Q: What does PBEsol ΔSCF on r2SCAN+rVV10 geometries give for a C atom (in C2H5S; bonded to 2 H, C and S) of the adsorbed product of the step OH* + EtSH → SEt* + H2O on α-cristobalite SiO2(101) with 4.9 single silanols per nm² (coverage 0.61 per nm²) (remark: its lab check passed, but had no case like this; the product may have lower forms)?
A: The core-level C 1s binding energy (from the vacuum level of the adsorbate-free surface, calibrated to one measured line) is 291.23 eV.